Calculated properties

When a (11-20) slab of GaAlNP (P3m1) (slab thickness = 5.2 Å) is calculated with GGA-PBEsol, the ⟨d_NN⟩ is 2.029 Å, the geometric slab thickness excluding atomic radii is 4.389 Å and the smallest interatomic separation is 1.809 Å.

We ran GGA-PBE on a (100) slab of tetragonal perovskite strontium hafnium oxide (slab thickness = 8.7 Å) and found that its ⟨d_NN⟩ is 2.127 Å, its geometric slab thickness excluding atomic radii is 7.730 Å and its smallest interatomic separation is 1.942 Å.

When a 2D form of SnGeH (H → Cl in the outermost H layer) is calculated with GGA-PBE, the ⟨d_NN⟩ is 2.376 Å, the thickness d from the bottommost to the topmost atom is 10.06 Å and the nearest-neighbour distance from a substitution site to the rest of the slab is 2.195 Å.

We ran GGA-PBEsol on a (110) slab of SnS2 (tin(IV) sulfide) (I-42d) (slab thickness = 8.1 Å) and found that its ⟨d_NN⟩ is 2.340 Å, its geometric slab thickness excluding atomic radii is 7.903 Å and its smallest interatomic separation is 2.210 Å.

We ran GGA-PBEsol on the (010) surface of orthorhombic NiGe (Pnma) (3.5 Å film) and found that its ⟨d_NN⟩ is 2.356 Å, its geometric slab thickness excluding atomic radii is 2.650 Å and its smallest interatomic separation is 2.356 Å.

We ran GGA-PBE on a film, in (11-20) orientation, of ordered Cd0.25Zn0.75S (thickness ≈ 8 Å, indices referred to the ordered cell, Te substituted for the outermost S) and found that its ⟨d_NN⟩ is 2.344 Å, its thickness d from the bottommost to the topmost atom is 7.609 Å and its nearest-neighbour distance from a substitution site to the rest of the slab is 2.584 Å.

We ran GGA-PBEsol on a (001) slab of Sc2AlN3 (Immm) (slab thickness = 13.7 Å) and found that its ⟨d_NN⟩ is 2.093 Å, its geometric slab thickness excluding atomic radii is 12.00 Å and its smallest interatomic separation is 1.969 Å.

We ran GGA-PBEsol on a (11-20) slab of LuScPCl (R3m) (slab thickness = 7.6 Å) and found that its ⟨d_NN⟩ is 2.581 Å, its geometric slab thickness excluding atomic radii is 6.005 Å and its smallest interatomic separation is 2.507 Å.